Simulation summary

Within rev-vdW-DF2, the band of the Si-H stretch of SiH2 bonded to Ge and Si (one mode per cell) at the reacting site after the step Si2H6(g) → Si2H5* + H* (at the two atoms of one dimer (bare Si and bare Ge)) on clean Si(001)-2×1 (2.4 nm² cell) (remark: not checked against measurements; the product may have lower forms) is found to have an infrared intensity per cell for polarization perpendicular to the surface of 7.3 km/mol.
Within r2SCAN+rVV10, the band of the bend of OH bonded to Si (mixed with the Si-O stretch of OH bonded to Si; the lower in wavenumber of 2 such; 2 modes per cell) at the reacting site before the step O-H* + MoOCl4 → O-MoOCl3* + HCl on hydroxylated α-cristobalite SiO2(101) (single silanols, 4.9 OH/nm²) (1.6 nm² surface cell) (remark: not checked against measurements) is found to have an infrared intensity per cell for polarization perpendicular to the surface of 1.5 km/mol.
Within PBEsol, the band of the symmetric N-H stretch of weakly hydrogen-bonded NH2 bonded to Si (one mode per cell) at the reacting site after the step N-H* + SiMe2(NMe2)2 → N-SiMe(NMe2)2* + CH4 on β-Si3N4(0001) with NH2 and NH coverages of 6.0 and 6.0 nm⁻² (1.5 nm² surface cell) (remark: not checked against measurements; the product may have lower forms; rough, from few k-points) is found to have an infrared intensity per cell, sum of the two in-plane polarizations of 10 km/mol.
Within PBEsol, the band of the Si-O stretch of O bonded to Ge and Si (mixed with the Ge-O stretch of O bonded to Ge and Si; one mode per cell) at the reacting site after the step O-H* + SiMe3(NMe2) → O-SiMe3* + HNMe2 on OH/H-terminated Ge(100)-(2×1) (one of each per dimer, all OH on the same side of the dimer row) (1.3 nm² surface cell) (remark: not checked against measurements; the product may have lower forms; rough, from few k-points) is found to have an infrared intensity per cell, sum of the two in-plane polarizations of 210 km/mol.
The band of the bend of CH bonded to two C (mixed with the bend of CH bonded to two C and Hf; the 7th highest in wavenumber of 7 such; 2 modes per cell) at the reacting site after the step O-H* + Hf(MeCp)2Me(OMe) → O-Hf(MeCp)2(OMe)* + CH4 on hydroxylated α-Al2O3(0001), with 15.3 bridging OH per nm² (1.4 nm² cell) was studied in r2SCAN+rVV10 (remark: not checked against measurements; the product may have lower forms), where its infrared intensity per cell for polarization perpendicular to the surface equals 65 km/mol.
The band of the antisymmetric Hf-O stretch of O bonded to three Hf (mixed with the antisymmetric Hf-O stretch of O bonded to two Hf; skeletal bend at Hf bonded to seven O; one mode per cell) at the reacting site before the step (O)2HfCl2* + H2O → (O)2HfCl(OH)* + HCl (earlier: HfCl4 binds at O-H and loses Cl as HCl, then the grafted group loses Cl as HCl to another O-H) on (-111) facet of monoclinic HfO2 hydroxylated to 2.3 terminal and 2.3 bridging OH sites per nm² (1.3 nm² surface cell) was studied in PBEsol (remark: not checked against measurements; less sure, as it couples to atoms that were held), where its infrared intensity per cell for polarization perpendicular to the surface equals 22 km/mol.